{"formula": "ZnPS3", "sg": "#12", "xc": "sX-LDA", "calculated smallest direct gap [eV]": 3.218}